Simulation summary

amorphous In-Ga-Zn-O (In:Ga:Zn = 1:3:6), Zn atom (bonded to 5 O; to 4 O without the defect; 3.89 Å from the defect) at an O vacancy holding two H (charge 0; as two H on metals; the missing O was bonded to 1 Ga and 3 Zn; nearest metals Ga at 1.6 Å, Zn at 2.1 Å, Zn at 2.2 Å, Zn at 2.7 Å and Zn at 3.4 Å) by DFT-r2SCAN (remark: such values missed their lab check; a learned potential made the glass) -> ⁶⁷Zn quadrupole coupling constant (C_Q) -10.3 MHz, EFG asymmetry parameter η 0.70
amorphous In-Ga-Zn-O (In:Ga:Zn = 1:1:4), Zn atom (bonded to 4 O at 1.92 to 1.99 Å), defect-free, quenched sample 6 by HSE06 on r2SCAN geometries (remark: such values missed their lab check; a learned potential made the glass) -> ⁶⁷Zn quadrupole coupling constant (C_Q) 14.5 MHz
amorphous indium-zinc oxide (1:2 In:Zn), Zn atom (neighbours O at 1.96, 1.96 and 2.03 Å; H at 1.62 Å; nearest metal In at 2.80 Å; 1.62 Å from the defect) at an O vacancy holding one H (charge -1; as H on metal; the missing O was bonded to 2 In and 2 Zn; nearest metals In at 1.9 Å, Zn at 2.1 Å, Zn at 2.1 Å, In at 2.2 Å and Zn at 3.5 Å) by DFT-r2SCAN (remark: such values missed their lab check; a learned potential made the glass; it may ionize in a larger cell; metals trap two of the electrons, and in HSE06 such forms are almost never as stable as charge +1; the sign means little, as η is near 1) -> ⁶⁷Zn quadrupole coupling constant (C_Q) 17.4 MHz, EFG asymmetry parameter η 0.99
amorphous gallium-zinc oxide (1:2 Ga:Zn), Zn atom (bonded to 4 O at 1.89 to 2.09 Å), defect-free, quenched sample 5 by HSE06 on r2SCAN geometries (remark: such values missed their lab check; a learned potential made the glass) -> ⁶⁷Zn quadrupole coupling constant (C_Q) 25.4 MHz